r2SCAN+rVV10 run on NH3 adsorbed on the Ru(0001)(2×2)-O surface with O in hcp hollows at 1/4 ML, molecularly adsorbed at 0.99 per nm² finished: Q_Bader(adsorbate), net = 0.17 e, work function change upon adsorption = -0.84 eV